{"compound": "lithium tin nitride (Li2SnN2)", "space_group": "P-3m1, #164", "method": "PBEsol", "εs": 17.2}
{"compound": "cesium aluminum gallium fluoride (Cs2AlGaF8)", "space_group": "I4/mmm, #139", "method": "r²SCAN", "εs": 7.0}
{"compound": "calcium magnesium sulfide (CaMg2S3)", "space_group": "P-3m1, #164", "method": "PBEsol", "εs": 14.0}
{"compound": "Ca2SF2", "space_group": "P-3m1", "system": "+4.5% shear strain between [0001] and [1-100]", "method": "PBEsol", "εs": 9.5}
{"compound": "In2SSe2", "space_group": "Imm2, #44", "method": "PBEsol", "remark": "doubtful", "εs": 13.0}
{"compound": "K3SbSe3", "space_group": "R3m", "system": "on the lattice of K3SbTe3", "method": "PBEsol", "εs": 11.7}
{"compound": "Na2HPS4", "space_group": "Cm", "method": "PBEsol", "εs": 7.2}
{"compound": "BaScGaTe4", "space_group": "P-42m", "method": "r²SCAN", "εs": 10.4}
{"compound": "Cd4ZnS4Se", "space_group": "R3m", "system": "+3.6% biaxial strain in the (0001) plane, other dimensions held", "method": "r²SCAN", "εs": 10.5}
{"compound": "LaAcCs2SeS3", "space_group": "Pm, #6", "method": "r²SCAN", "εs": 12.0}
{"compound": "lead bismuth titanium oxide (PbBi2TiO6)", "space_group": "R3, #146", "method": "PBEsol", "εs": 44.1}
{"compound": "ScZn3InO6", "space_group": "R3m", "method": "r²SCAN", "εs": 11.7}